Computed values

[rev-vdW-DF2 on r2SCAN+rVV10 geometries] one Br atom on free-standing monolayer 1H-WS2 with one S vacancy in the upper face (remark: barely checked against measurements): deepest-site energy with respect to the adsorbed atom on the undefected layer = -1.50 eV